N loss from adsorbed N2O to give NO* and N* on Rh(111) after preadsorption of 1.9 C5H5 per nm², surface cell area 1.57 nm² by RPBE//rev-vdW-DF2 (remark: the clean surface's cell may differ in width) → transition-state energy relative to that on the clean surface, both referenced to the gas phase -0.18 eV
initially bare Al(111), then modified (added H: 14.5 per nm²), recoil ejection of AlH from the surface, kick along the outward normal to the group AlH as a whole, which has 3 Al-H bonds to the surface and whose Al lies 1.58 Å below the highest atom, 0.83 nm² cell at 0 K, one trajectory after a recoil of 4.146 eV by r2SCAN molecular dynamics → AlH4 exit angle relative to the normal as it clears the surface 8 °, in-plane translational energy of AlH4 on leaving the surface 0.01 eV, rovibrational kinetic energy of AlH4 as it clears the surface 0.17 eV, slab kinetic energy as AlH4 clears the surface 0.19 eV, max. displacement in the slab as the AlH4 group gets clear 0.47 Å
Cr at the Σ3 (112)[1-10] symmetric tilt grain boundary of bcc Mo, areal solute density 1/0.73 nm⁻² by PBEsol (remark: only its sign in r2SCAN was checked against measurements) → Rice-Wang embrittlement energy per solute atom, signed negative for embrittlers and positive for cohesion enhancers, solute at its lowest-energy site on either fracture surface 0.20 eV
wurtzite gallium(III) nitride (space group P63mc), Li(Ga)-B(Ga), charge -1, spin 1/2, about C1 symmetry, nucleus: Ga with 4 N at 1.93 to 2.01 Å, 2.01 Å from the atom with the most spin by DD-PBE0 on HSE06 geometries (remark: the isotropic part lacks core polarization) → A_iso(⁶⁹Ga) -90.4 MHz, ⁶⁹Ga anisotropic hyperfine parameter b (A∥ = a + 2b) -0.97 MHz
a-InGaZnO (In:Ga:Zn = 2:3:1), O atom (bonded to 3 In and 1 Ga; 3.60 Å from the defect) at interstitial H (charge +1; as a hydroxyl; nearest metals Ga at 2.5 Å, In at 2.7 Å, In at 2.9 Å, Zn at 3.1 Å and Ga at 3.1 Å) by HSE06 on r2SCAN geometries (remark: such values missed their lab check; a learned potential made the glass) → C_Q (e²qQ/h) of ¹⁷O -3.55 MHz
W(110), with half a layer of O in threefold hollows (2×1), C atom (in CH2O; bonded to H and O, and to W of the surface) of reacted HCOOH (split into CH2O (on W) and O (on W)), coverage 0.88 per nm² by r2SCAN+rVV10 (remark: other products may be lower) → C-H bond distance 1.09 Å, C-O bond distance 1.32 Å, adsorbate–surface C–W bond length 2.10 Å, perpendicular height above the outermost heavy atom of the adsorbate-free substrate 0.9 Å
near-interfacial V_O defect containing 2 added F atoms, m-HfO2(001) on a-SiO2, within monoclinic HfO2, 1.5 Å away from interface no. 1 by HSE06 (remark: one site in one model; a lower state of another sort isn't counted; not checked against measurements) → binding energy (positive if bound) relative to 2 free F atoms (Fermi level at the VBM of monoclinic HfO2) 4.87 eV, binding energy (positive if bound) relative to 2 free F atoms (Fermi level at mid-gap of monoclinic HfO2) 10.55 eV
ordered Mg0.5Zn0.5Se (space group P-4m2), Pt(Mg), alloy with an ordered atomic arrangement by HSE06 (remark: spin-orbit coupling matters here, and is left out; less sure for a partly filled d or f shell; a charge may not be stable; the host's gap may be too narrow) → (−/2−) level relative to the valence band maximum 2.74 eV, (−/2−) level's depth below the conduction band minimum 0.20 eV
otherwise clean Si0.25Ge0.75(001)-2×1, band of the Si-Cl stretch of Cl bonded to Si (one mode per cell) at the reacting site before the step Cl* + H* → HCl(g) (at neighbouring atoms of two dimers in one row (Si-Cl and Si-H)), cell area 2.5 nm² by r2SCAN+rVV10 → harm. freq. 501 cm-1, ω_harm (D in place of H) 501 cm-1
hydrogen interstitial (H_i) in amorphous In-Sn oxide with In:Sn = 9:1, charge +1, hydroxyl O bonded to In at 2.19, 2.29 and 2.30 Å, next O at 2.15 Å from H by r2SCAN (remark: a learned potential made the glass; this method's wavenumbers just missed their lab check) → harmonic ν(O-H) 3588 cm-1, length of the O–H bond 0.973 Å, H Bader charge 0.56 e
ordered Hf0.5Zr0.5O2 (space group Pc), Y(Hf)-Ga(Hf), polar orthorhombic phase, Hf and Zr in alternate (001) planes, charge -1, spin 1/2, about C1 symmetry, nucleus: Ga with 6 O at 1.95 to 2.10 Å, part of the defect, 1.95 Å from the atom with the most spin by HSE06 (remark: a lower, rearranged state exists; the isotropic part lacks core polarization) → ⁶⁹Ga principal hyperfine coupling constant (smallest in magnitude) -108 MHz, gallium-69 hyperfine parameter along the principal axis of second-strongest coupling -110 MHz, principal value of A(⁶⁹Ga) with the greatest magnitude -113 MHz
alpha-aluminum oxide, La(Al)-Cl(O), charge 0, spin 1/2, about C1 symmetry, nucleus: O with 4 Al at 1.80 to 1.99 Å, 3.34 Å from the atom with the most spin by HSE06 (remark: this charge is never the stable one) → p contribution to the site's PAW-sphere spin magnetisation 0.039 electrons
monoclinic HfO2(-111) hydroxylated to 2.3 terminal OH/nm² and 2.3 bridging OH/nm², reaction O-H* + SiH(NMe2)3 → O-SiH(NMe2)2* + HNMe2 (first ligand exchange), 1.31 nm² supercell by r2SCAN+rVV10 (remark: other bonds change too) → ZPE correction to the reaction energy from separated reactants to separated products 0.03 eV
cobalt 3-atom cluster on the bare buckled-dimer Si0.5Ge0.5(100) p(2×2) surface, lowest-energy configuration found, surface reaction allowed by PBEsol (remark: the same calculation in r2SCAN+rVV10 missed its lab check; an atom lies within the surface; it reacts with the surface, and a lower structure may well be missing) → energy gain per atom on clustering of isolated adatoms (positive if clustering is favorable) -0.01 eV, energy per atom relative to the bulk metal 0.40 eV, per-atom atomisation energy of the adsorbed cluster into gas-phase atoms, leaving the clean slab 5.42 eV
2H-MoSe2:P (P63/mmc, [P] = 5.0×10²⁰ cm⁻³, 1.56% of Se sites), neutral dopants periodically arranged in the layered bulk, cell fixed to the undoped r2SCAN+rVV10 one, spin-orbit interaction omitted by r2SCAN on r2SCAN+rVV10 geometries (remark: not checked against measurements) → minority-minus-majority spin splitting of the valence band maximum (VBM) 0.017 eV
a-InZnO (In:Zn = 1:1), Zn atom (bonded to 4 O; 3.81 Å from the defect) at an O vacancy holding one H (charge +1; as H on metal; the missing O was bonded to 1 In and 3 Zn; nearest metals In at 1.8 Å, Zn at 2.1 Å, Zn at 2.3 Å, Zn at 3.1 Å and Zn at 3.3 Å) by HSE06 on r2SCAN geometries (remark: such values missed their lab check; a learned potential made the glass; includes a lasting rearrangement of the glass) → ⁶⁷Zn quadrupolar coupling constant C_Q -13.9 MHz